- CaAu<sub>10</sub>Ag<sub>2</sub> [P-1, No. 2]: HSE06 (remark: doubtful) average DOS within approximately ±0.4 eV of the Fermi level 0.205 states/eV per atom
- V<sub>2</sub>CrMn [P4/mmm, No. 123], Sb substituting for Cr, 1 out of 8: r2SCAN+SOC average DOS within approximately ±0.4 eV of the Fermi level 0.638 states/eV per atom
- 1T-vanadium(IV) sulfide: v2-sregTM average DOS within approximately ±0.4 eV of the Fermi level 0.566 states/eV per atom, spin polarisation near the Fermi level 39.65 %, largest on-site spin moment 0.896 μB
- NbTi<sub>2</sub>Se<sub>6</sub> [C2/m, No. 12]: MS-PBEl average DOS within approximately ±0.4 eV of the Fermi level 0.424 states/eV per atom
- Ba2Ag3In6 [P31m], neutral In vacancy (4-fold site), 33-atom cell: HISS average DOS within approximately ±0.4 eV of the Fermi level 0.423 states/eV per atom
- Y<sub>3</sub>RuAl<sub>3</sub>Sn<sub>2</sub> [P31m, No. 157], neutral Ru-on-Al antisite, 27-atom simulation cell: PBEsol average DOS within approximately ±0.4 eV of the Fermi level 0.493 states/eV per atom
- Sc<sub>3</sub>Ag<sub>3</sub>InSe<sub>8</sub> [R-3m, No. 166], neutral In-on-Sc antisite, 30-atom simulation cell: r²SCAN average DOS within approximately ±0.4 eV of the Fermi level 0.420 states/eV per atom
- Hf2ZnC [P63/mmc]: HSE06 average DOS within approximately ±0.4 eV of the Fermi level 0.403 states/eV per atom
- Mn<sub>2</sub>Co<sub>3</sub>Pt<sub>4</sub>Ni<sub>3</sub> [P2/m, No. 10], Ir substituting for Pt (site 3 of 3), 1 out of 16: PBEsol average DOS within approximately ±0.4 eV of the Fermi level 1.367 states/eV per atom, spin polarisation near the Fermi level -6.41 %, total spin moment m<sub>s</sub> of the cell 54.36 μB, largest on-site spin moment 3.160 μB
- Ru<sub>2</sub>NiCu [P2/m, No. 10], Pd substituting for Ni, 1 out of 8: HSE06 average DOS within approximately ±0.4 eV of the Fermi level 0.844 states/eV per atom
- Sr<sub>2</sub>MgIr<sub>4</sub>Sb<sub>3</sub> [P-4m2, No. 115], Sn substituting for Sb (5-fold site), 1 out of 12: PBEsol average DOS within approximately ±0.4 eV of the Fermi level 0.497 states/eV per atom
- TiMoSn [I4/mmm, No. 139], neutral Mo-on-Ti antisite, 30-atom simulation cell: PBEsol average DOS within approximately ±0.4 eV of the Fermi level 0.798 states/eV per atom